An O atom (bonded to 1 Ga and 2 Zn; to 1 Ga and 3 Zn without the defect; 3.40 Å from the defect) at interstitial H (charge +1; as a hydroxyl; nearest metals Zn at 2.4 Å, Zn at 2.4 Å, Zn at 2.4 Å, Ga at 2.4 Å and In at 2.7 Å) in a-InGaZnO4 (low density, 5.53 g/cc) was studied in r2SCAN (remark: not checked against measurements; a learned potential made the glass; without the cell's charged background, about 0.2 eV higher per unit of positive charge; with the core hole its sign may differ), where its O 1s binding energy shift in the initial-state approximation, relative to the O mean in the pristine film equals -0.68 eV and its initial-state O 1s core-level binding energy shift relative to the same atom in the defect-free structure equals 0.04 eV.